formula, case, method, remark, W-W bond length (min) [angstrom], longest W–W bond length [angstrom], tungsten–carbon bond distance to the adsorbate [angstrom], tungsten–sulfur bond distance to the adsorbate [angstrom]
clean W(110) surface, "surface W atom (bonded to 10 W, and to C and S of the adsorbate; 0.1 Å above the adsorbate-free surface's top heavy atom) beside reacted thiophene (split into C4H4 (on W) and S (on W)), coverage = 0.88/nm2", r2SCAN+rVV10, other products may be lower, 2.74, 3.27, 2.15, 2.44